Calculated properties

| compound | symmetry | case | method | smallest-magnitude principal component of the carbon-13 HFC tensor [MHz] | ¹³C hyperfine tensor eigenvalue with the second-largest absolute value [MHz] | largest-magnitude principal value of the ¹³C hyperfine tensor [MHz] | core spin-polarisation contribution to the ¹³C Fermi contact term [MHz] |
|---|---|---|---|---|---|---|---|
| 4H-SiC | P63mc | gallium-on-silicon substitution, 4H polytype, charge 0, spin 1/2, on the hexagonal site of Si, about C1 symmetry, nucleus: C with 3 Si at 1.85 to 1.87 Å and 1 Ga at 2.01 Å, 3.26 Å from the atom with the most spin | DFT-HSE06 | -2.96 | -3.14 | 37.3 | -15.6 |